Calculated properties

With HSE06 ΔSCF on r2SCAN+rVV10 geometries, we obtain for a surface In atom (bonded to 5 O, and to F of the adsorbate; 1.0 Å below the adsorbate-free surface's top heavy atom; one of 2 alike) beside intact adsorbed MoF6 on C-type (bixbyite) In$_{2}$O$_{3}$(111) without adsorbates (adsorbate coverage of 0.56 per nm²) (remark: its lab check passed, but had no case like this; partly dissociated, with a bond stretched by over 18%; at best metastable, as a reacted form is lower; a bond of the surface opens) a ΔE$_{B}$(In 3d5/2) relative to the substrate line of 0.16 eV.